We ran ωB97M-V//ωB97X-D3(BJ) on the gas-phase dissociative electron attachment e⁻ + Mo(NtBu)2(OH)2 → Mo(NtBu)(OH)2 + NtBu⁻ (remark: not checked against measurements; far from the other functionals; a ground state's spin is unsure) and found that its thermochemical threshold energy at 0 K is 4.09 eV.
When the reaction Hf-O + H2 → Hf-H + H-O of one molecule with one Hf-O bond in HfO2 glass (one bond selected for low E_product, r = 1.91 Å, θ(Hf–O–Hf) = 140°, nearest neighbors of attacked Hf: 6 O, of leaving O: 2 Hf) is calculated with transition-state theory on r2SCAN+rVV10 (remark: not checked against measurements; a learned potential made the glass; other bonds change too; may be several orders of magnitude too high; the search is unsure in glasses with a metal; includes the molecule's move from another atom, where it may react more easily; the attacked bond doesn't fully break; no tunnelling or back reaction), the log10 of the rate constant in s⁻¹ (once the molecule is beside the bond, 25 °C) is -0.5.
We ran B3LYP-D4/C-PCM with no outer waters on [B(HO2)(OH)2] (solvent: water) (trigonal planar, singlet, ligand bound by 1 O, protonated at O; ligand, in any protonation state: peroxide) and found that its O-H bond length of the most positive H is 0.976 Å, its zero-point energy is 133.4 kJ/mol and its coordination number of B is 3.
We ran DD-r2SCAN on V_O in cubic Sc2O3 (lowest formation energy configuration for each q) (remark: not checked against measurements) and found that its relaxation volume (charge +2, Fermi level at the valence band top) is 3.0 Å³, its relaxation volume (charge +2, Fermi level at the conduction band bottom) is 5.6 Å³, its slope of the formation energy with tensile biaxial strain in the (001) plane (charge +2, Fermi level at the valence band top, minimum over orientations) is -45 meV/%, its slope of the formation energy with tensile biaxial strain in the (001) plane (charge +2, Fermi level at the valence band top, maximum over orientations) is -34 meV/%, its slope of the formation energy with tensile strain under uniaxial stress along [110] (charge +2, Fermi level at the valence band top, minimum over orientations) is -48 meV/% and its slope of the formation energy with tensile strain under uniaxial stress along [110] (charge +2, Fermi level at the valence band top, maximum over orientations) is 17 meV/%.